DFT results

* Ba2O6PbPt2Sr (Cm), -0.8% biaxial strain parallel to (010): DFT (r2SCAN) (remark: without LO-TO splitting) highest zone-center phonon 573 cm-1
* AlInSb2 (Pmmn): BEEF-vdW density of states within about 0.2 eV of the Fermi level 0.439 states/eV per atom
* Ti3W5 (Im-3m): DFT (PBEsol) (remark: without LO-TO splitting) highest zone-center phonon 288 cm-1
* InO6Sr2Ta (C2/m): HSE06+BSE binding energy of the lowest direct exciton 0.872 eV, energy of the lowest bright exciton 5.075 eV, refractive index at 589 nm with excitons 2.094
* AgTeTl (Pnma), +1.6% biaxial strain parallel to (001): DFT (r2SCAN) lowest optical phonon at the zone centre (negative if imaginary) 19.40 cm⁻¹
* K4Pd2Se3Te (Cm): DFT (PBEsol) shear modulus (Hill average) 13.49 GPa, Young's modulus (Hill average) 34.96 GPa, highest zone-centre vibration of the computed cell 229.0 cm⁻¹, energy of mixing from K2PdSe2 and K2PdTe2 in the Immm structure 9.452 meV/atom, Poisson's ratio (Hill average) 0.295, longitudinal speed of sound in a polycrystal 3.255 km/s
* NbRuCu2 (P4/mmm): SCAN density of states within about 0.2 eV of the Fermi level 0.671 states/eV per atom, mean Fermi velocity 3.662 10⁵ m/s
* Ca2LaO6Ta (R-3): DFT (PBEsol) elastic Debye temperature 452.5 K
* D03 Fe3Ga, at 2 GPa: HISS calculated band gap 0.00 eV
* HfNbW2C4 (Pmm2): r2SCAN+SOC formation energy -0.35 eV/atom
* GaNb2PbSb2 (P-4m2), lattice fixed to that of GeNb2GaSb2: hybrid DFT (HSE06) lowest optical phonon at the zone centre (negative if imaginary) 91.37 cm⁻¹
* MoNTi (P4/mmm): hybrid DFT (HSE06) calculated band gap 0.00 eV